DFT results

With ωB97M-V//r²SCAN+rVV10, we obtain for SiH4 on an a-Al2O3 surface with an OH density of 7.2 nm⁻² (intact molecule, surface coverage 0.90 nm^-2) (remark: not checked against measurements; one small patch, and a learned potential made the glass; the surface is metastable, as it has a lower form; a bond of the surface opens) an adsorption energy E_ads (negative = exothermic) of -0.51 eV.